DFT results

transition-state theory on r2SCAN+rVV10 run on amorphous SiO2 with 4.1 OH per nm², reaction Ru(acac)2(CO)2 → Ru(acac)2(CO)* + CO (Ru(acac)2(CO)2 = bis(acetylacetonato)dicarbonylruthenium) at a full inhibitor layer of bis(dimethylamino)dimethylsilane (bound by SiMe2(NMe2)2 + H* → SiC4H12N* + C2H7N; 2.1 per nm²), 1.45 nm² cell, gas at 10 Pa (remark: not checked against measurements; one patch of a glass that a learned potential made; the slab has a lower form; with estimated vibrations) finished: log10 of the prefactor of the reaction from the adsorbed state in s⁻¹ (250 °C) = 11.0, log10 of the rate constant of the reaction from the adsorbed state in s⁻¹ (250 °C) = -11.6
transition-state theory on r2SCAN+rVV10 run on bare TiN(100) slab, reaction Mo(C6H6)2 → C12H11Mo* + H* (by C-H scission, with the H going to the surface's N), 1.16 nm² cell, gas at 10 Pa (remark: this method missed its lab check on sticking probabilities; with estimated vibrations) finished: log10 of the prefactor of the reaction from the adsorbed state in s⁻¹ (250 °C) = 12.4, log10 of the rate constant of the reaction from the adsorbed state in s⁻¹ (250 °C) = 2.4
transition-state theory on r2SCAN+rVV10 run on W (110), bare, reaction Hf(NMe2)4 → Hf(NMe2)3* + NMe2* (Hf(NMe2)4 = tetrakis(dimethylamido)hafnium) at a full inhibitor layer of (diethylamino)trimethylsilane (bound by SiMe3(NEt2) → SiC7H18N* + ½ H2; 2.0 per nm²), 1.48 nm² cell, gas at 10 Pa (remark: not checked against measurements; an unconfirmed saddle; other bonds change too; the inhibitors move aside, over an unknown barrier; with estimated vibrations) finished: log10 of the prefactor of the reaction from the adsorbed state in s⁻¹ (250 °C) = 8.2, log10 of the rate constant of the reaction from the adsorbed state in s⁻¹ (250 °C) = -10.9
transition-state theory on r2SCAN+rVV10 run on Ru (0001), bare, reaction Al(iBu)3 → C12H26Al* + H* (by C-H scission; Al(iBu)3 = triisobutylaluminium), 1.57 nm² cell, gas at 10 Pa (remark: this method missed its lab check on sticking probabilities; a lower path may exist; with estimated vibrations) finished: log10 of the prefactor of the reaction from the adsorbed state in s⁻¹ (250 °C) = 13.8, log10 of the rate constant of the reaction from the adsorbed state in s⁻¹ (250 °C) = 9.8
transition-state theory on r2SCAN+rVV10 run on amorphous Al2O3 surface with an OH density of 7.2 nm⁻², reaction EtOH → OEt* + H* (by O-H scission; EtOH = ethanol), 1.11 nm² cell, gas at 10 Pa (remark: this method missed its lab check on sticking probabilities; one patch of a glass that a learned potential made; the slab has a lower form; with estimated vibrations) finished: log10 of the prefactor of the reaction from the adsorbed state in s⁻¹ (250 °C) = 12.7, log10 of the rate constant of the reaction from the adsorbed state in s⁻¹ (250 °C) = 8.3
transition-state theory on r2SCAN+rVV10 run on amorphous TiO2 with 4.1 OH per nm², carrying the product of O-H* + Ru(tmm)(CO)3 → O-Ru(CO)3(tmm·H)*, reaction Ru(CO)3(tmm·H)* + H2 → Ru(CO)2(tmm·H)(H2)* + CO, 1.46 nm² cell, gas at 10 Pa (remark: not checked against measurements; a lower path may exist; one patch of a glass that a learned potential made; with estimated vibrations) finished: log10 of the prefactor of the reaction from the adsorbed state in s⁻¹ (250 °C) = 12.1, log10 of the rate constant of the reaction from the adsorbed state in s⁻¹ (250 °C) = -3.1
transition-state theory on r2SCAN+rVV10 run on Mo (110), bare, reaction SiMe3(NHSiMe3) → hmds* + H* (by N-H scission; SiMe3(NHSiMe3) = hexamethyldisilazane), 1.12 nm² cell, gas at 10 Pa (remark: this method missed its lab check on sticking probabilities; with estimated vibrations) finished: log10 of the prefactor of the reaction from the adsorbed state in s⁻¹ (250 °C) = 13.5, log10 of the rate constant of the reaction from the adsorbed state in s⁻¹ (250 °C) = 6.8
transition-state theory on r2SCAN+rVV10 run on bare Cu(111), reaction RuCp2 → Ru(C5H5)* + C5H5* (RuCp2 = bis(cyclopentadienyl)ruthenium), 0.88 nm² cell, gas at 10 Pa (remark: this method missed its lab check on sticking probabilities; the saddle may be that of another motion; with estimated vibrations) finished: log10 of the prefactor of the reaction from the adsorbed state in s⁻¹ (250 °C) = 12.3, log10 of the rate constant of the reaction from the adsorbed state in s⁻¹ (250 °C) = -11.5